DFT results

## RhAsTe (P213), mobile electrons
HSE06 with spin–orbit coupling results
absolute Seebeck coefficient S(T = 300 K) at doping level N = 1e+18 cm⁻³: -649 uV/K
absolute Seebeck coefficient S(T = 300 K) at doping level N = 1e+19 cm⁻³: -451 uV/K
absolute Seebeck coefficient S(T = 300 K) at doping level N = 1e+20 cm⁻³: -256 uV/K
absolute Seebeck coefficient S(T = 300 K) at doping level N = 1e+21 cm⁻³: -94 uV/K

## claudetite (As2O3) (P21/c), holes
r²SCAN with spin–orbit coupling results
absolute Seebeck coefficient S(T = 300 K) at doping level N = 1e+18 cm⁻³: 680 uV/K
absolute Seebeck coefficient S(T = 300 K) at doping level N = 1e+19 cm⁻³: 482 uV/K
absolute Seebeck coefficient S(T = 300 K) at doping level N = 1e+20 cm⁻³: 286 uV/K
absolute Seebeck coefficient S(T = 300 K) at doping level N = 1e+21 cm⁻³: 111 uV/K

## Mg2ZnWN4 (I-42m), mobile electrons
r²SCAN with spin–orbit coupling results
absolute Seebeck coefficient S(T = 300 K) at doping level N = 1e+18 cm⁻³: -471 uV/K
absolute Seebeck coefficient S(T = 300 K) at doping level N = 1e+19 cm⁻³: -275 uV/K
absolute Seebeck coefficient S(T = 300 K) at doping level N = 1e+20 cm⁻³: -103 uV/K
absolute Seebeck coefficient S(T = 300 K) at doping level N = 1e+21 cm⁻³: -24 uV/K

## anti-Ruddlesden–Popper Ca4As2O, holes
HSE06 with spin–orbit coupling results
absolute Seebeck coefficient S(T = 300 K) at doping level N = 1e+18 cm⁻³: 478 uV/K
absolute Seebeck coefficient S(T = 300 K) at doping level N = 1e+19 cm⁻³: 284 uV/K
absolute Seebeck coefficient S(T = 300 K) at doping level N = 1e+20 cm⁻³: 117 uV/K
absolute Seebeck coefficient S(T = 300 K) at doping level N = 1e+21 cm⁻³: 42 uV/K

## Bi3InO6 (R-3), mobile electrons
r²SCAN with spin–orbit coupling results
absolute Seebeck coefficient S(T = 300 K) at doping level N = 1e+18 cm⁻³: -606 uV/K
absolute Seebeck coefficient S(T = 300 K) at doping level N = 1e+19 cm⁻³: -408 uV/K
absolute Seebeck coefficient S(T = 300 K) at doping level N = 1e+20 cm⁻³: -215 uV/K
absolute Seebeck coefficient S(T = 300 K) at doping level N = 1e+21 cm⁻³: -80 uV/K

## αII-VO(PO4), mobile electrons
r²SCAN with spin–orbit coupling results
remark: The electrons are so heavy that they may hop rather than move in bands, which the calculation assumes
absolute Seebeck coefficient S(T = 300 K) at doping level N = 1e+18 cm⁻³: -736 uV/K
absolute Seebeck coefficient S(T = 300 K) at doping level N = 1e+19 cm⁻³: -538 uV/K
absolute Seebeck coefficient S(T = 300 K) at doping level N = 1e+20 cm⁻³: -342 uV/K
absolute Seebeck coefficient S(T = 300 K) at doping level N = 1e+21 cm⁻³: -164 uV/K

## CsYCdSe3 (Cmcm), mobile electrons
HSE06 with spin–orbit coupling results
absolute Seebeck coefficient S(T = 300 K) at doping level N = 1e+18 cm⁻³: -471 uV/K
absolute Seebeck coefficient S(T = 300 K) at doping level N = 1e+19 cm⁻³: -278 uV/K
absolute Seebeck coefficient S(T = 300 K) at doping level N = 1e+20 cm⁻³: -112 uV/K
absolute Seebeck coefficient S(T = 300 K) at doping level N = 1e+21 cm⁻³: -47 uV/K

## InVO4-III, mobile electrons
r²SCAN with spin–orbit coupling results
absolute Seebeck coefficient S(T = 300 K) at doping level N = 1e+18 cm⁻³: -670 uV/K
absolute Seebeck coefficient S(T = 300 K) at doping level N = 1e+19 cm⁻³: -472 uV/K
absolute Seebeck coefficient S(T = 300 K) at doping level N = 1e+20 cm⁻³: -276 uV/K
absolute Seebeck coefficient S(T = 300 K) at doping level N = 1e+21 cm⁻³: -105 uV/K

## La4N2S3 (Pnnm), holes
r²SCAN with spin–orbit coupling results
absolute Seebeck coefficient S(T = 300 K) at doping level N = 1e+18 cm⁻³: 575 uV/K
absolute Seebeck coefficient S(T = 300 K) at doping level N = 1e+19 cm⁻³: 377 uV/K
absolute Seebeck coefficient S(T = 300 K) at doping level N = 1e+20 cm⁻³: 181 uV/K
absolute Seebeck coefficient S(T = 300 K) at doping level N = 1e+21 cm⁻³: 40 uV/K

## Na2B12H12 (P21/c), electrons
HSE06 with spin–orbit coupling results
absolute Seebeck coefficient S(T = 300 K) at doping level N = 1e+18 cm⁻³: -418 uV/K
absolute Seebeck coefficient S(T = 300 K) at doping level N = 1e+19 cm⁻³: -226 uV/K
absolute Seebeck coefficient S(T = 300 K) at doping level N = 1e+20 cm⁻³: -75 uV/K

## InOCl (Pmmn), mobile electrons
HSE06 with spin–orbit coupling results
absolute Seebeck coefficient S(T = 300 K) at doping level N = 1e+18 cm⁻³: -357 uV/K
absolute Seebeck coefficient S(T = 300 K) at doping level N = 1e+19 cm⁻³: -172 uV/K
absolute Seebeck coefficient S(T = 300 K) at doping level N = 1e+20 cm⁻³: -50 uV/K

## tetragonal Ba2MgSi2O7, holes
r²SCAN with spin–orbit coupling results
remark: The holes are so heavy that they may hop rather than move in bands, which the calculation assumes
absolute Seebeck coefficient S(T = 300 K) at doping level N = 1e+18 cm⁻³: 779 uV/K
absolute Seebeck coefficient S(T = 300 K) at doping level N = 1e+19 cm⁻³: 581 uV/K
absolute Seebeck coefficient S(T = 300 K) at doping level N = 1e+20 cm⁻³: 382 uV/K
absolute Seebeck coefficient S(T = 300 K) at doping level N = 1e+21 cm⁻³: 182 uV/K

## Bi2GeS4 (R-3m), electrons
r²SCAN with spin–orbit coupling results
remark: The undoped crystal's own electrons and holes change the coefficient by 10 μV/K or more up to 10¹⁸ per cm³ at 600 K and up to 10¹⁹ at 900 K, and the second set's often at heavier doping and lower temperature too. Those values hang on the gap, and on giving electrons and holes the same relaxation time. r2SCAN usually makes a gap too narrow. HSE06 gives these bands a gap of 0.73 eV
absolute Seebeck coefficient S(T = 300 K) at doping level N = 1e+18 cm⁻³: -369 uV/K
absolute Seebeck coefficient S(T = 300 K) at doping level N = 1e+19 cm⁻³: -186 uV/K
absolute Seebeck coefficient S(T = 300 K) at doping level N = 1e+20 cm⁻³: -57 uV/K

## GeO (Pbcm), holes
r²SCAN with spin–orbit coupling results
absolute Seebeck coefficient S(T = 300 K) at doping level N = 1e+18 cm⁻³: 622 uV/K
absolute Seebeck coefficient S(T = 300 K) at doping level N = 1e+19 cm⁻³: 424 uV/K
absolute Seebeck coefficient S(T = 300 K) at doping level N = 1e+20 cm⁻³: 229 uV/K
absolute Seebeck coefficient S(T = 300 K) at doping level N = 1e+21 cm⁻³: 66 uV/K

## BaSrTe2 (R-3m), electrons
HSE06 with spin–orbit coupling results
absolute Seebeck coefficient S(T = 300 K) at doping level N = 1e+18 cm⁻³: -482 uV/K
absolute Seebeck coefficient S(T = 300 K) at doping level N = 1e+19 cm⁻³: -287 uV/K
absolute Seebeck coefficient S(T = 300 K) at doping level N = 1e+20 cm⁻³: -115 uV/K
absolute Seebeck coefficient S(T = 300 K) at doping level N = 1e+21 cm⁻³: -29 uV/K

## Pb7SnTe8 (Fm-3m), mobile electrons
HSE06 with spin–orbit coupling results
absolute Seebeck coefficient S(T = 300 K) at doping level N = 1e+18 cm⁻³: -142 uV/K
absolute Seebeck coefficient S(T = 300 K) at doping level N = 1e+19 cm⁻³: -101 uV/K
absolute Seebeck coefficient S(T = 300 K) at doping level N = 1e+20 cm⁻³: -40 uV/K

## Ta3N5 (Cmcm), electrons
HSE06 with spin–orbit coupling results
absolute Seebeck coefficient S(T = 300 K) at doping level N = 1e+18 cm⁻³: -473 uV/K
absolute Seebeck coefficient S(T = 300 K) at doping level N = 1e+19 cm⁻³: -279 uV/K
absolute Seebeck coefficient S(T = 300 K) at doping level N = 1e+20 cm⁻³: -115 uV/K
absolute Seebeck coefficient S(T = 300 K) at doping level N = 1e+21 cm⁻³: -31 uV/K

## Ag2Mg2TeO6 (C2/m), electrons
HSE06 with spin–orbit coupling results
absolute Seebeck coefficient S(T = 300 K) at doping level N = 1e+18 cm⁻³: -408 uV/K
absolute Seebeck coefficient S(T = 300 K) at doping level N = 1e+19 cm⁻³: -217 uV/K
absolute Seebeck coefficient S(T = 300 K) at doping level N = 1e+20 cm⁻³: -71 uV/K

## Zr2ON2 (P1), mobile electrons
r²SCAN with spin–orbit coupling results
absolute Seebeck coefficient S(T = 300 K) at doping level N = 1e+18 cm⁻³: -448 uV/K
absolute Seebeck coefficient S(T = 300 K) at doping level N = 1e+19 cm⁻³: -254 uV/K
absolute Seebeck coefficient S(T = 300 K) at doping level N = 1e+20 cm⁻³: -92 uV/K
absolute Seebeck coefficient S(T = 300 K) at doping level N = 1e+21 cm⁻³: -20 uV/K

## Sr2PN3 (Cmce), electrons
r²SCAN with spin–orbit coupling results
absolute Seebeck coefficient S(T = 300 K) at doping level N = 1e+18 cm⁻³: -439 uV/K
absolute Seebeck coefficient S(T = 300 K) at doping level N = 1e+19 cm⁻³: -248 uV/K
absolute Seebeck coefficient S(T = 300 K) at doping level N = 1e+20 cm⁻³: -110 uV/K
absolute Seebeck coefficient S(T = 300 K) at doping level N = 1e+21 cm⁻³: -42 uV/K

## MgCN2 (P63/mmc), mobile electrons
HSE06 with spin–orbit coupling results
absolute Seebeck coefficient S(T = 300 K) at doping level N = 1e+18 cm⁻³: -573 uV/K
absolute Seebeck coefficient S(T = 300 K) at doping level N = 1e+19 cm⁻³: -376 uV/K
absolute Seebeck coefficient S(T = 300 K) at doping level N = 1e+20 cm⁻³: -188 uV/K
absolute Seebeck coefficient S(T = 300 K) at doping level N = 1e+21 cm⁻³: -58 uV/K

## BaSrMgAsP (Cmc21), mobile electrons
HSE06 with spin–orbit coupling results
absolute Seebeck coefficient S(T = 300 K) at doping level N = 1e+18 cm⁻³: -392 uV/K
absolute Seebeck coefficient S(T = 300 K) at doping level N = 1e+19 cm⁻³: -202 uV/K
absolute Seebeck coefficient S(T = 300 K) at doping level N = 1e+20 cm⁻³: -63 uV/K
absolute Seebeck coefficient S(T = 300 K) at doping level N = 1e+21 cm⁻³: -34 uV/K

## Sr2C3 (Fdd2), mobile electrons
HSE06 with spin–orbit coupling results
absolute Seebeck coefficient S(T = 300 K) at doping level N = 1e+18 cm⁻³: -641 uV/K
absolute Seebeck coefficient S(T = 300 K) at doping level N = 1e+19 cm⁻³: -443 uV/K
absolute Seebeck coefficient S(T = 300 K) at doping level N = 1e+20 cm⁻³: -250 uV/K
absolute Seebeck coefficient S(T = 300 K) at doping level N = 1e+21 cm⁻³: -80 uV/K

## Mg3TiO2(BO3)2 (Pmc21), holes
HSE06 with spin–orbit coupling results
remark: The holes are so heavy that they may hop rather than move in bands, which the calculation assumes
absolute Seebeck coefficient S(T = 300 K) at doping level N = 1e+18 cm⁻³: 788 uV/K
absolute Seebeck coefficient S(T = 300 K) at doping level N = 1e+19 cm⁻³: 590 uV/K
absolute Seebeck coefficient S(T = 300 K) at doping level N = 1e+20 cm⁻³: 393 uV/K
absolute Seebeck coefficient S(T = 300 K) at doping level N = 1e+21 cm⁻³: 201 uV/K